DFT results

According to r²SCAN on HSE06 geometries, an oxygen–hafnium divacancy (v_O–v_Hf) in ferroelectric orthorhombic HfO2 (defect charge -3, S = 1/2, O position (3 × Hf, d_avg = 2.10 Å), ~C1 point symmetry) (remark: the electron may be partly the host's own) has a net spin on all the Hf atoms of 0.64 electrons and a net spin on all the O atoms of 0.37 electrons.